Simulation summary

Formula	Symmetry	System	Theory	Remark	Formation energy for E_F in the middle of the band gap [eV]	Defect charge state q (E_F at midgap) [e]
Bi3SbTe6	R-3m	interstitial N, an ordered alloy, with the pure elements as reservoirs	rev-vdW-DF2 with HSE06 band edges	a lower state may be missing; not checked against measurements	2.27	-1